Computed values

Sr2Ca4TeSe5 (C2) by AM05 => directionally averaged hole effective mass (harmonic mean) 0.395 m_0
barium trisulfide (P-42₁m), +1% equibiaxial strain in (001) by HSE06 => strain perpendicular to the (001) plane -0.582 %
A15 V₃Pb (Pm-3n) by SCAN => ΔEf 0.14 eV/atom
SrLa₂Hg₃ (P4/mmm), applied [100]–[001] shear of +3% by PET-MAD-S 1.6 (machine-learned potential) => E(ε) − E(0) 1.997 meV atom⁻¹, shear component of the stress tensor 0.681 GPa
1T-hafnium(IV) selenide, +0.8% [1-100] uniaxial strain by LDA => E(ε) − E(0) 0.407 meV atom⁻¹, uniaxial stress σ (positive in tension) 0.955 GPa
Sr6AlFeO2 (Fm-3m), -1.5% uniaxial strain along [111] by MACE-MPA-0 (machine-learned potential) => softest optical mode frequency at q = 0 (negative if unstable) -34.51 cm^-1
K₂AuCl₄ (P4/mmm) by HSE06 => Hill shear modulus 6.60 GPa, modulus of elasticity (Hill average) 16.78 GPa, elastic stiffness c11 25.29 GPa, elastic stiffness c12 6.85 GPa, elastic stiffness c13 5.78 GPa, elastic stiffness c33 22.89 GPa
Mg3Zn2Cu (Cmmm) by PBEsol => N(E) within ~0.2 eV of EF 0.289 states/eV per atom
V3Mo5 (Im-3m) by PBEsol => Poisson's ratio (Voigt–Reuss–Hill average) 0.333, polycrystalline P-wave velocity 6.467 km s⁻¹, shear sound speed (polycrystalline) 3.237 km s⁻¹, Debye temperature derived from elastic moduli 444.6 K
ordered Ga₀.₅Al₀.₅As (Cm) by HSE06 => calculated minimum direct band gap 1.732 eV
PbMg2SeTe2 (Cm) by MACE-MPA-0 (machine-learned potential) (remark: without LO-TO splitting) => maximum zone-center phonon frequency (no LO-TO splitting) 261 cm^-1
TiPt2Se6 (P-3m1), at 4 GPa by r2SCAN+D3(BJ) => N(E) within ~0.2 eV of EF 0.234 states/eV per atom